{"compound": "B6Ba6O18SrZr", "space_group": "R-3, rhombohedral", "method": "r2SCAN meta-GGA", "barium 5p occupation number per atom": 5.9, "occupied Ba 5p band center relative to the valence band maximum [eV]": -10.51, "zirconium 4d occupation number per atom": 1.8, "occupied Zr 4d band center relative to the valence band maximum [eV]": -3.99, "boron 2p occupation number per atom": 1.1, "occupied B 2p band center relative to the valence band maximum [eV]": -3.90}